First-principles data

* a-Hf0.58La0.23Ta0.19Ox: r²SCAN+rVV10 (remark: a learned potential made the glass) density 8.441 g/cm³, Young's modulus 114 GPa, mean coordination of the cations 6.47, mean bond length 2.182 Å, formation energy -3.62 eV/atom
* amorphous Hf83Zr17 oxide: r²SCAN+rVV10 (remark: a learned potential made the glass) density 8.784 g/cm³, Young's modulus 149 GPa, mean coordination of the cations 6.51, mean bond length 2.108 Å, formation energy -3.71 eV/atom
* amorphous hafnium silicon oxide (Si/(Hf+Si) = 0.24): r²SCAN+rVV10 (remark: a learned potential made the glass) density 7.666 g/cm³, Young's modulus 126 GPa, mean coordination of the cations 5.79, mean bond length 2.024 Å, formation energy -3.52 eV/atom
* a-Zr0.57Ti0.37Ta0.06Ox: r²SCAN+rVV10 (remark: a learned potential made the glass) density 5.145 g/cm³, Young's modulus 129 GPa, mean coordination of the cations 6.21, mean bond length 2.069 Å, formation energy -3.47 eV/atom
* a-AlHfBaOx (Al:Hf:Ba = 84:11:5): r²SCAN+rVV10 (remark: a learned potential made the glass) density 4.201 g/cm³, Young's modulus 141 GPa, mean coordination of the cations 4.99, mean bond length 1.948 Å, formation energy -3.29 eV/atom
* a-Sn0.51Zn0.25Si0.24Ox: r²SCAN+rVV10 (remark: a learned potential made the glass) density 5.292 g/cm³, Young's modulus 98.9 GPa, mean coordination of the cations 5.00, mean bond length 1.963 Å, formation energy -2.00 eV/atom
* a-Nb0.61Si0.29Te0.1Ox: r²SCAN+rVV10 (remark: a learned potential made the glass) density 3.748 g/cm³, Young's modulus 58.2 GPa, mean coordination of the cations 4.81, mean bond length 1.863 Å, formation energy -2.69 eV/atom
* a-Hf0.73Sr0.27Ox: r²SCAN+rVV10 (remark: a learned potential made the glass) density 8.080 g/cm³, Young's modulus 117 GPa, mean coordination of the cations 6.40, mean bond length 2.240 Å, formation energy -3.65 eV/atom
* a-Sb–Te–Se (5 at.% Sb, 69 at.% Te and 26 at.% Se): r²SCAN+rVV10 (remark: a learned potential made the glass) density 5.479 g/cm³, Young's modulus 17.7 GPa, mean coordination 2.27, mean bond length 2.732 Å, formation energy 0.0854 eV/atom
* a-Ge–As–Sb–Se (27 at.% Ge, 15 at.% As, 26 at.% Sb and 32 at.% Se): r²SCAN+rVV10 (remark: a learned potential made the glass) density 5.233 g/cm³, Young's modulus 32.6 GPa, mean coordination 3.00, mean bond length 2.577 Å, formation energy -0.0271 eV/atom
* a-AlZnOx (Al:Zn = 80:20): r²SCAN+rVV10 (remark: a learned potential made the glass) density 3.519 g/cm³, Young's modulus 139 GPa, mean coordination of the cations 4.44, mean bond length 1.836 Å, formation energy -2.94 eV/atom
* a-Ge–Sb–S (32 at.% Ge, 30 at.% Sb and 38 at.% S): r²SCAN+rVV10 (remark: a learned potential made the glass) density 4.489 g/cm³, Young's modulus 34.9 GPa, mean coordination 2.98, mean bond length 2.514 Å, formation energy -0.0815 eV/atom
* a-In–Ge–Se (7 at.% In, 11 at.% Ge and 82 at.% Se): r²SCAN+rVV10 (remark: a learned potential made the glass) density 4.476 g/cm³, Young's modulus 15.9 GPa, mean coordination 2.45, mean bond length 2.436 Å, formation energy -0.112 eV/atom
* a-Sb–Te–Se (14 at.% Sb, 32 at.% Te and 54 at.% Se): r²SCAN+rVV10 (remark: a learned potential made the glass) density 5.138 g/cm³, Young's modulus 17.3 GPa, mean bond length 2.633 Å, formation energy 0.00885 eV/atom
* amorphous gallium zinc indium oxide (Ga0.5Zn0.27In0.23O1.365): r²SCAN+rVV10 (remark: a learned potential made the glass) density 5.767 g/cm³, Young's modulus 105 GPa, mean coordination of the cations 4.70, mean bond length 1.987 Å, formation energy -1.84 eV/atom
* amorphous aluminum zirconium oxynitride (Al0.82Zr0.18O0.914N0.45): r²SCAN+rVV10 (remark: a learned potential made the glass) density 3.679 g/cm³, Young's modulus 181 GPa, mean coordination of the cations 4.60, mean bond length 1.913 Å, formation energy -2.62 eV/atom
* a-Zr0.52Al0.22Ti0.14Sc0.12Ox: r²SCAN+rVV10 (remark: a learned potential made the glass) density 4.707 g/cm³, Young's modulus 143 GPa, mean coordination of the cations 5.94, mean bond length 2.045 Å, formation energy -3.54 eV/atom
* amorphous As41Ge18Te27.5Se13.5: a learned potential density 4.853 g/cm³, number density 32.64 atoms/nm³, mean coordination 2.817
* a-Ge–As–Se (26 at.% Ge, 38 at.% As and 36 at.% Se): r²SCAN+rVV10 (remark: a learned potential made the glass) density 4.586 g/cm³, Young's modulus 24.8 GPa, mean coordination 2.90, mean bond length 2.445 Å, formation energy -0.0468 eV/atom
* a-Sn–Se–S (5 at.% Sn, 83 at.% Se and 12 at.% S): r²SCAN+rVV10 (remark: a learned potential made the glass) density 4.014 g/cm³, Young's modulus 11.7 GPa, mean coordination 2.11, mean bond length 2.369 Å, formation energy 0.0592 eV/atom
* a-Ge–As–Te–Se (50 at.% Ge, 17 at.% As, 9 at.% Te and 24 at.% Se): r²SCAN+rVV10 (remark: a learned potential made the glass) density 4.984 g/cm³, Young's modulus 37.1 GPa, mean coordination 3.17, mean bond length 2.510 Å, formation energy 0.00383 eV/atom
* Ta–Cu amorphous alloy (62 at.% Ta and 38 at.% Cu): DFT (r2SCAN) (remark: a learned potential made the glass) density 14.21 g/cm³, mean coordination 12.5, mean bond length 2.833 Å, formation energy 0.169 eV/atom
* a-In0.57Ge0.22Sn0.13Si0.08Ox: r²SCAN+rVV10 (remark: a learned potential made the glass) density 5.951 g/cm³, Young's modulus 100 GPa, mean coordination of the cations 5.29, mean bond length 2.047 Å, formation energy -1.87 eV/atom
* a-Ge–Si–Te–Se (28 at.% Ge, 20 at.% Si, 30 at.% Te and 22 at.% Se): r²SCAN+rVV10 (remark: a learned potential made the glass) density 4.574 g/cm³, Young's modulus 28.4 GPa, mean coordination 2.94, mean bond length 2.516 Å, formation energy -0.0578 eV/atom
* amorphous aluminum boron silicon oxynitride (Al0.34B0.34Si0.32O0.992N0.446): r²SCAN+rVV10 (remark: a learned potential made the glass) density 2.632 g/cm³, Young's modulus 125 GPa, mean coordination of the cations 3.75, mean bond length 1.663 Å, formation energy -2.27 eV/atom
* a-La0.3Si0.15Te0.55Ox: r²SCAN+rVV10 (remark: a learned potential made the glass) density 5.324 g/cm³, Young's modulus 51.3 GPa, mean coordination of the cations 4.97, mean bond length 2.174 Å, formation energy -2.17 eV/atom
* amorphous silicon magnesium yttrium aluminum oxynitride (Si0.62Mg0.17Y0.11Al0.1O0.593N0.755): r²SCAN+rVV10 (remark: a learned potential made the glass) density 3.208 g/cm³, Young's modulus 156 GPa, mean coordination of the cations 4.37, mean bond length 1.889 Å, formation energy -2.02 eV/atom
* Ni–Fe–B amorphous alloy (46 at.% Ni, 38 at.% Fe and 16 at.% B): DFT (r2SCAN) (remark: a learned potential made the glass) density 7.993 g/cm³, mean coordination 12.2, mean bond length 2.451 Å, formation energy -0.0139 eV/atom
* amorphous As27Ge6Ga5Te62: a learned potential density 5.333 g/cm³, number density 29.96 atoms/nm³, mean coordination 2.633
* a-Si–Se (16 at.% Si and 84 at.% Se): r²SCAN+rVV10 (remark: a learned potential made the glass) density 3.725 g/cm³, Young's modulus 10.7 GPa, mean coordination 2.32, mean bond length 2.322 Å, formation energy -0.150 eV/atom
* a-Si–As–Se (7 at.% Si, 23 at.% As and 70 at.% Se): r²SCAN+rVV10 (remark: a learned potential made the glass) density 4.151 g/cm³, Young's modulus 14.1 GPa, mean coordination 2.37, mean bond length 2.384 Å, formation energy -0.0872 eV/atom
* a-Al0.68Si0.27P0.05Ox: r²SCAN+rVV10 (remark: a learned potential made the glass) density 2.775 g/cm³, Young's modulus 105 GPa, mean coordination of the cations 4.28, mean bond length 1.743 Å, formation energy -3.07 eV/atom